Computed values

Ru: the Ru(0001) surface with 2 O and 1 H added, structure f99b30 / PBEsol / energy from the start: 0.27 eV
Al2O3: the α-Al2O3(0001) surface with 1 F, 1 O and 1 H added, structure 2c3b5c / PBEsol / energy from the start: -0.53 eV
Ca-Ni-Cu compound CaNi$_3$Cu$_2$ (No. 191) / r2SCAN / volume: 14 Å³/atom
TiN on 2.3 nm HfO2 and 0.5 nm SiO2, oxygen plane with 3 N / PBE / work of separation: 6.93 J/m²